We ran HSE06-D3(BJ)//r²SCAN+rVV10 on the reaction Al* + 3 F* + 2 iPrOH(g) → Al vacancy + AlF(OiPr)2(g) + 2 HF(g) at a top Al atom (originally bonded to 5 F) on α-AlF3(01-12) at its fivefold site (1.92 nm² cell) (remark: r2SCAN+rVV10 missed its lab check on which materials etch) and found that its overall reaction energy, normalized per atom removed is 6.12 eV.

We ran r²SCAN+rVV10 on the reaction W* + 3 CO(g) → W(CO)3(g) at the added W atom (originally bonded to 4 W) on W(110) with an adatom (1.77 nm² cell) (remark: not checked against measurements) and found that its overall reaction energy, normalized per atom removed is 0.17 eV.

We ran HSE06-D3(BJ)//r²SCAN+rVV10 on the etch reaction CuCl(s) + HCOOH(g) → Cu(HCOO)(g) + HCl(g) of bulk CuCl (space group F-43m) (remark: only r2SCAN+rVV10 has a lab check's verdict) and found that its overall reaction energy, normalized per atom removed is 3.31 eV.

When the reaction Ga* + 3 F* + 3 NH3(g) → Ga vacancy + Ga(NH2)3(g) + 3 HF(g) at a top Ga atom (originally bonded to 3 F and 2 O) on fluorinated beta-Ga₂O₃(010), 11.6 F/nm² (surface unit cell of 1.37 nm²) is calculated with ωB97M-V//r²SCAN+rVV10 (remark: r2SCAN+rVV10 missed its lab check on which materials etch; the surface is metastable, as it has a lower form), the overall reaction energy, normalized per atom removed is 6.21 eV.

We ran HSE06-D3(BJ)//r²SCAN+rVV10 on the etch reaction LaCl3(s) + 3 Hdmae(g) → La(dmae)3(g) + 3 HCl(g) (dmae = 2-dimethylaminoethoxide) of bulk LaCl3 (space group P63/m) (remark: only r2SCAN+rVV10 has a lab check's verdict) and found that its overall reaction energy, normalized per atom removed is 4.21 eV.

When the reaction Hf* + 4 F* + 2 THF(g) → Hf vacancy + HfF4(THF)2(g) at a top Hf atom (originally bonded to 6 F; already out on the surface, 6.3 Å from its lattice site) on fluorinated m-HfO₂(-111), F areal density 18.3 × 10¹⁴ cm⁻² (with surface reconstruction, 1.31 nm² surface cell) is calculated with rev-vdW-DF2//r²SCAN+rVV10 (remark: not checked against measurements; the surface has many rebuilt forms, and lower ones may exist; the surface is metastable, as it has a lower form), the overall reaction energy, normalized per atom removed is 0.29 eV.

We ran RPBE//r²SCAN+rVV10 on the reaction Sc* + 3 F* + 3 Zn(C2H5)2(g) → Sc vacancy + Sc(C2H5)3(g) + 3 ZnF(C2H5)(g) at a top Sc atom (originally bonded to 5 F) on ScF₃(100) surface at its five-coordinated site (surface unit cell of 1.62 nm²) (remark: r2SCAN+rVV10 missed its lab check on which materials etch; includes a rearrangement of the surface; the vacancy's form may be peculiar to r2SCAN+rVV10) and found that its overall reaction energy, normalized per atom removed is 8.92 eV.

We ran ωB97M-V//r²SCAN+rVV10 on the reaction Y* + 3 F* + 3 H2(g) → Y vacancy + YH3(g) + 3 HF(g) at a top Y atom (originally bonded to 3 O and 3 F) on F-terminated bixbyite Y₂O₃(111) (3.1 F nm⁻²) (surface unit cell of 1.94 nm²) (remark: r2SCAN+rVV10 missed its lab check on which materials etch) and found that its overall reaction energy, normalized per atom removed is 16.13 eV.

We ran HSE06-D3(BJ)//r²SCAN+rVV10 on the reaction Hf* + 4 F* + 2 SiH4(g) → Hf vacancy + HfH2F2(g) + 2 SiH3F(g) at a top Hf atom (originally bonded to 6 F) on amorphous-state HfOF₂ (surface unit cell of 1.39 nm²) (remark: r2SCAN+rVV10 missed its lab check on which materials etch; one site of one small amorphous model) and found that its overall reaction energy, normalized per atom removed is 4.65 eV.

We ran r²SCAN+rVV10 on the etch reaction AgCl(s) + H(Me2amd)(g) → Ag(Me2amd)(g) + HCl(g) (Me2amd = N,N'-dimethylacetamidinate) of AgCl bulk (space group Fm-3m) and found that its overall reaction energy, normalized per atom removed is 3.57 eV.

When the reaction Sn* + 4 F* + H(Me2amd)(g) → Sn vacancy + SnF3(Me2amd)(g) + HF(g) (Me2amd = N,N'-dimethylacetamidinate) at a top Sn atom (originally bonded to 5 O and 1 F) on fluorinated (110) face of rutile-phase SnO₂ carrying 9.3 fluorine atoms per square nanometer (surface unit cell of 1.29 nm²) is calculated with r²SCAN+rVV10 (remark: this method missed its lab check on which materials etch; sensitive to the slab's thickness), the overall reaction energy, normalized per atom removed is 5.29 eV.

When the reaction Ni* + 2 Cl* + 2 Hacnac(g) → Ni vacancy + Ni(acnac)2(g) + 2 HCl(g) (acnac = 4-iminopent-2-en-2-olate) at a top Ni atom (originally bonded to 5 Cl) on (10-14)-oriented NiCl₂ surface (surface unit cell of 1.44 nm²) is calculated with rev-vdW-DF2//r²SCAN+rVV10 (remark: r2SCAN+rVV10 missed its lab check on which materials etch), the overall reaction energy, normalized per atom removed is 1.49 eV.

When the reaction Ba* + 2 F* + HNMe2(g) → Ba vacancy + BaF(NMe2)(g) + HF(g) at a top Ba atom (originally bonded to 7 F) on BaF2(111) (1.48 nm² cell) is calculated with rev-vdW-DF2//r²SCAN+rVV10 (remark: r2SCAN+rVV10 missed its lab check on which materials etch), the overall reaction energy, normalized per atom removed is 7.14 eV.

We ran ωB97M-V//r²SCAN+rVV10 on the reaction Hf* + 4 F* + 2 THF(g) → Hf vacancy + HfF4(THF)2(g) at a top Hf atom (originally bonded to 6 F) on (100)-oriented HfF₄ surface (surface unit cell of 1.52 nm²) (remark: not checked against measurements) and found that its overall reaction energy, normalized per atom removed is 1.61 eV.

We ran ωB97M-V//r²SCAN+rVV10 on the etch reaction ZnCl2(s) + 2 PEt3(g) → ZnCl2(PEt3)2(g) of ZnCl₂ bulk (space group Pna21) (remark: only r2SCAN+rVV10 has a lab check's verdict) and found that its overall reaction energy, normalized per atom removed is -0.71 eV.

When the etch reaction MnCl2(s) + H(Me2amd)(g) → MnCl(Me2amd)(g) + HCl(g) (Me2amd = N,N'-dimethylacetamidinate) of bulk MnCl2 (space group R-3m) is calculated with HSE06-D3(BJ)//r²SCAN+rVV10 (remark: only r2SCAN+rVV10 has a lab check's verdict), the overall reaction energy, normalized per atom removed is 2.79 eV.